First-principles data

crystal, symmetry, system, functional, remark, result
FeRhSe2, "P-4m2, tetragonal", "Te dopant on a Se site (TeSe), 6.25% Te", rVV10, doubtful, density of states N(E) averaged over approximately EF ± 0.4 eV 0.706 states/eV per atom; maximum local spin moment 2.144 Bohr magnetons
La2Cu2O5, P42/m, -, DFT-r2SCAN, -, density of states N(E) averaged over approximately EF ± 0.4 eV 0.364 states/eV per atom
TiIrSi, Pnma, "W substituting for Ti, 1 in 8", DFT-HSE06, "doubtful: the cells may differ in a second way, such as a distortion that only some of them made, so their differences needn't come from the stated change", density of states N(E) averaged over approximately EF ± 0.4 eV 0.310 states/eV per atom
Nb2Mo2S7Se, "P3m1, trigonal", "As dopant on a S site (AsS) (site 1 of 7), 1 in 21", rev-vdW-DF2, -, density of states N(E) averaged over approximately EF ± 0.4 eV 0.409 states/eV per atom
NbB3, "C2/c, monoclinic", -, DFT-r2SCAN, -, density of states N(E) averaged over approximately EF ± 0.4 eV 0.234 states/eV per atom
NbVMoSi2, "Cmmm, orthorhombic", -, vdW-DF, -, density of states N(E) averaged over approximately EF ± 0.4 eV 0.729 states/eV per atom
ordered AlP0.5As0.5, "P-6m2, hexagonal", "S dopant on an As site (SAs), 1 in 9", TM, doubtful, density of states N(E) averaged over approximately EF ± 0.4 eV 0.119 states/eV per atom
AgPd4Sn, F-43m, -, DFT-PBEsol, -, density of states N(E) averaged over approximately EF ± 0.4 eV 0.617 states/eV per atom